amorphous SiO2 with 4.1 OH per nm², reaction O-H* + HfCp2Me2 → O-Hf(C5H5)2Me* + CH4 (HfCp2Me2 = bis(cyclopentadienyl)dimethylhafnium) at a full inhibitor layer of (dimethylamino)trimethylsilane (bound by SiMe3(NMe2) + H* → SiC3H9* + C2H7N; 2.8 per nm²), less one molecule per cell,, 1.45 nm² cell / HSE06-D3(BJ)//r2SCAN+rVV10 (remark: not checked against measurements; one patch of a glass that a learned potential made; the slab has a lower form) / ΔE$_{TS}$ (vs. separated reactants): 0.29 eV / transition-state energy relative to the adsorbed state: 1.15 eV / ΔE$_{TS}$, inhibited minus uninhibited surface, each at its best site: 1.13 eV / reaction energy to the adsorbed products, relative to the separated reactants: -1.70 eV / energy of the separated products relative to the separated reactants: -1.64 eV
amorphous Hf2Si2O5N2, reaction Si-O + HF → Si-F + H-O of one molecule with one Si-O bond, mean over 2 typical bonds / r2SCAN on r2SCAN+rVV10 geometries (remark: barely checked against measurements; a learned potential made the glass; probably about 0.2 eV too low, to judge by coupled cluster on molecules; the search is unsure in glasses with a metal; many such bonds gave no path; the molecule may have easier ways to react; at some sites the attacked bond doesn't fully break; at some sites a higher saddle may lie on the way) / relative TS energy ΔE$_{TS}$ (w.r.t. the gas-phase reactant and guest-free glass): 0.84 eV